Calculated properties

Q: What does harmonic transition-state theory on RPBE//rev-vdW-DF2 give for the reaction Ru(C2H5)(Cp)* → Ru(C2H5)* + (Cp)* on Ru(10-11) (remark: the barrier may be far too high, as the path may not begin at the reactant's lowest pose)?
A: The log10 of the forward rate constant in s⁻¹ (200 °C) is 6.6, the log10 of the forward rate constant in s⁻¹ (300 °C) is 7.6, the log10 of the forward rate constant in s⁻¹ (400 °C) is 8.3 and the log10 of the backward rate constant in s⁻¹ (300 °C, per site at unit coverages) is -0.7.

Task: estimate the harmonic transition-state theory on optB88-vdW//rev-vdW-DF2 result for the reaction Mo((CH3)3CN)2Cl2* + Si* → Mo((CH3)3CN)2Cl* + SiCl* on Mo(110) (remark: the same calculation in rev-vdW-DF2 missed its lab check on barriers).
Answer: log10 of the forward rate constant in s⁻¹ (200 °C, per site at unit coverages) 0.1, log10 of the forward rate constant in s⁻¹ (300 °C, per site at unit coverages) 2.2, log10 of the forward rate constant in s⁻¹ (400 °C, per site at unit coverages) 3.7 and log10 of the backward rate constant in s⁻¹ (300 °C, per site at unit coverages) 7.9

Task: estimate the harmonic transition-state theory on optB88-vdW//rev-vdW-DF2 result for the elementary step Ni(CH$_{2}$CHCH$_{2}$)* → Ni(CH$_{2}$CHCH)* + H* on NiAl(110) (Al/Ni termination, Al(CH$_{3}$) precoverage 6.4 nm⁻²) (0.94 nm² surface supercell) (remark: the same calculation in rev-vdW-DF2 missed its lab check on clean surfaces' barriers; the layer rearranges into a higher form than its reference, and a lower one may exist).
Answer: log10 of the forward rate constant in s⁻¹ (200 °C) 1.0, log10 of the forward rate constant in s⁻¹ (300 °C) 3.1 and log10 of the forward rate constant in s⁻¹ (400 °C) 4.5

Q: What does harmonic transition-state theory on RPBE//rev-vdW-DF2 give for the reaction AlH(CH3)* → Al(CH3)* + H* on Al-terminated γ-TiAl(110) (remark: no saddle, as the path falls straight to the products)?
A: The log10 of the forward rate constant in s⁻¹ (200 °C) is 11.7, the log10 of the forward rate constant in s⁻¹ (300 °C) is 11.9, the log10 of the forward rate constant in s⁻¹ (400 °C) is 12.0 and the log10 of the backward rate constant in s⁻¹ (300 °C, per site at unit coverages) is 7.4.

Task: estimate the harmonic transition-state theory on optB88-vdW//rev-vdW-DF2 result for the surface reaction of acac ligands with adsorbed CH$_{3}$CH$_{2}$OH to adsorbed Hacac and CH$_{3}$CH$_{2}$O on Ir(111) (Hacac: acetylacetone (enol), acac: acetylacetonate) (remark: the same calculation in rev-vdW-DF2 missed its lab check on barriers; the saddle is only one stage's, and another may be higher; DFT didn't follow the whole path).
Answer: log10 of the forward rate constant in s⁻¹ (200 °C, per site at unit coverages) 10.1, log10 of the forward rate constant in s⁻¹ (300 °C, per site at unit coverages) 10.6 and log10 of the forward rate constant in s⁻¹ (400 °C, per site at unit coverages) 11.0

Task: estimate the harmonic transition-state theory on RPBE//rev-vdW-DF2 result for the reaction MoONCl* + H* → MoON* + HCl* on Mo/N-terminated β-Mo2N(001) (remark: only an estimate, as no saddle converged).
Answer: log10 of the forward rate constant in s⁻¹ (200 °C, per site at unit coverages) -14.3, log10 of the forward rate constant in s⁻¹ (300 °C, per site at unit coverages) -9.5, log10 of the forward rate constant in s⁻¹ (400 °C, per site at unit coverages) -6.1 and log10 of the backward rate constant in s⁻¹ (300 °C, per site at unit coverages) 11.2

Q: What does harmonic transition-state theory on rev-vdW-DF2 give for the reaction NH2* + O* → NH* + OH* on N-terminated ε-TaN(10-11) (remark: this method missed its lab check on barriers; the barrier may be too low, as DFT didn't follow the whole path; a much lower path may exist)?
A: The log10 of the forward rate constant in s⁻¹ (200 °C, per site at unit coverages) is -0.8, the log10 of the forward rate constant in s⁻¹ (300 °C, per site at unit coverages) is 1.6, the log10 of the forward rate constant in s⁻¹ (400 °C, per site at unit coverages) is 3.3 and the log10 of the backward rate constant in s⁻¹ (300 °C, per site at unit coverages) is 5.1.

Q: What does harmonic transition-state theory on RPBE//rev-vdW-DF2 give for the elementary step CH$_{2}$C(CH)N* + * → CHC(CH)N* + H* on CoSi$_{2}$(111) with Si termination?
A: The log10 of the forward rate constant in s⁻¹ (200 °C) is 2.6, the log10 of the forward rate constant in s⁻¹ (300 °C) is 4.5, the log10 of the forward rate constant in s⁻¹ (400 °C) is 5.8 and the log10 of the backward rate constant in s⁻¹ (300 °C, per site at unit coverages) is 8.8.

Task: estimate the harmonic transition-state theory on rev-vdW-DF2 result for the elementary step Al(CH$_{3}$)$_{2}$BrCl* + * → Al(CH$_{3}$)$_{2}$Br* + Cl* on Al$_{3}$Ti(110) with Al termination (remark: this method missed its lab check on barriers; the path may rise further; only an estimate, as no saddle converged; further bonds break past the saddle).
Answer: log10 of the forward rate constant in s⁻¹ (200 °C) 6.7, log10 of the forward rate constant in s⁻¹ (300 °C) 7.7 and log10 of the forward rate constant in s⁻¹ (400 °C) 8.5

Task: estimate the harmonic transition-state theory on rev-vdW-DF2 result for the elementary step CH$_{3}$CH$_{2}$CH* + * → CH$_{3}$CH$_{2}$C* + H* on NiSi$_{2}$(111) with Si termination (remark: this method missed its lab check on barriers).
Answer: log10 of the forward rate constant in s⁻¹ (200 °C) -1.7, log10 of the forward rate constant in s⁻¹ (300 °C) 1.0, log10 of the forward rate constant in s⁻¹ (400 °C) 2.9 and log10 of the backward rate constant in s⁻¹ (300 °C, per site at unit coverages) 5.1

Q: What does harmonic transition-state theory on RPBE//rev-vdW-DF2 give for the reaction H2* + Cl* → HCl* + H* on Mo/Si-terminated tetragonal MoSi2(110)?
A: The log10 of the forward rate constant in s⁻¹ (200 °C, per site at unit coverages) is -1.4, the log10 of the forward rate constant in s⁻¹ (300 °C, per site at unit coverages) is 1.0, the log10 of the forward rate constant in s⁻¹ (400 °C, per site at unit coverages) is 2.6 and the log10 of the backward rate constant in s⁻¹ (300 °C, per site at unit coverages) is 11.5.

Q: What does harmonic transition-state theory on RPBE//rev-vdW-DF2 give for the reaction Cu(hfac)(vtms)* → Cu(CF3C(O)CC(CF3)O)(vtms)* + H* on Al-terminated θ-CuAl2(001) precovered with 5.5 CH3 per nm² (1.83 nm² cell, hfac: hexafluoroacetylacetonate, vtms: vinyltrimethylsilane, SiC5H12) (remark: the surface itself rearranges; the layer rearranges into a higher form than its reference, and a lower one may exist; it may split as it lands; may be too fast, as any rise to the separated fragments isn't counted; the reactant is unbound in this method, so this means little)?
A: The log10 of the forward rate constant in s⁻¹ (200 °C) is -7.0, the log10 of the forward rate constant in s⁻¹ (300 °C) is -3.4 and the log10 of the forward rate constant in s⁻¹ (400 °C) is -0.8.

Task: estimate the harmonic transition-state theory on optB88-vdW//rev-vdW-DF2 result for the reaction N2* → 2 N* on Si-terminated tetragonal WSi2(112) (remark: the same calculation in rev-vdW-DF2 missed its lab check on barriers; the surface itself rearranges).
Answer: log10 of the forward rate constant in s⁻¹ (200 °C) -1.5, log10 of the forward rate constant in s⁻¹ (300 °C) 0.3, log10 of the forward rate constant in s⁻¹ (400 °C) 1.6, log10 of the backward rate constant in s⁻¹ (300 °C, per site at unit coverages) -12.0 and log10 of the reaction probability per collision from the gas (300 °C) -11.5

Q: What does harmonic transition-state theory on rev-vdW-DF2 give for SiH$_{4}$* dissociation to SiH$_{3}$* and H* on CH$_{3}$CH(CH$_{3}$)O-precovered (4.4 nm⁻²), Si-terminated C54-TiSi$_{2}$(111) (1.36 nm² surface supercell) (remark: this method missed its lab check on clean surfaces' barriers; the surface itself rearranges; the layer rearranges into a lower form than its reference; an adsorbed state may be short-lived; it may split as it lands; the layer has a lower arrangement that the search missed; counts from the reactant's rearranged layer; the top may be too high, as its layer is in a higher form than the reactant's; the search may have missed a lower arrangement of the layer)?
A: The log10 of the forward rate constant in s⁻¹ (200 °C) is 3.4, the log10 of the forward rate constant in s⁻¹ (300 °C) is 4.5 and the log10 of the forward rate constant in s⁻¹ (400 °C) is 5.2.

Q: What does harmonic transition-state theory on rev-vdW-DF2 give for the reaction CHOH* → COH* + H* on Co(0001) (remark: this method missed its lab check on barriers; no saddle was found on the path)?
A: The log10 of the forward rate constant in s⁻¹ (200 °C) is 12.0, the log10 of the forward rate constant in s⁻¹ (300 °C) is 12.4, the log10 of the forward rate constant in s⁻¹ (400 °C) is 12.6 and the log10 of the backward rate constant in s⁻¹ (300 °C, per site at unit coverages) is 5.2.

Q: What does harmonic transition-state theory on optB88-vdW//rev-vdW-DF2 give for the reaction Co(CH3CH(CH2)CH3)Cl* → Co(CH3C(CH2)CH3)Cl* + H* on Al/Co-terminated CoAl(110) (remark: the same calculation in rev-vdW-DF2 missed its lab check on barriers; the program warned about an electronic state; the barrier may be too low, as DFT didn't follow the whole path; the saddle is mainly another motion than the bond's breaking)?
A: The log10 of the forward rate constant in s⁻¹ (200 °C) is 10.2, the log10 of the forward rate constant in s⁻¹ (300 °C) is 10.7 and the log10 of the forward rate constant in s⁻¹ (400 °C) is 11.1.